DFT results

We ran SCAN+rVV10 on CuCNSe (P63mc) and found that its calculated minimum vertical band gap is 2.015 eV.